Calculated properties

Crystal & Symmetry & System & Method & Calculated band-gap energy [eV] \\
\hline
KTi3NbO9 & Pmn21, orthorhombic & - & HSE06 & 4.16 \\
Zr$_{36}$B & P$\bar{3}$m1, trigonal & treated as non-magnetic & r²SCAN & 0.00 \\
SrTi2O5 & Cmcm & - & DD-r2SCANH with spin-orbit coupling & 4.44 \\
K2HgO2 & I4/mmm & - & HSE06 & 3.42 \\
Ag$_3$SbS$_4$ & Pmn2$_1$, orthorhombic & - & HSEsol & 1.17 \\
Cu$_4$TiS$_4$ & I$\bar{4}$2m, tetragonal & - & r2SCANh & 2.24 \\
YInSe$_3$ & R3m, rhombohedral & - & HSE06 & 1.35 \\
CuAu$_2$SbS$_4$ & I$\bar{4}$2m, tetragonal & - & HSE06 & 0.00 \\